Ag₃TiF₇ (Cm, No. 8) by DFT-PBEsol => electron effective mass 0.72 m_e
LaSc₂H₃At₆ (Cm, No. 8) by rVV10 (remark: doubtful) => electron effective mass 1.21 m_e
Cd₂HgSnS₄ (Pmm2, No. 25) by WC (remark: doubtful) => electron effective mass 0.45 m_e
Ca₂MgTe₃ (P3̄m1, No. 164) by HLE17 => electron effective mass 0.53 m_e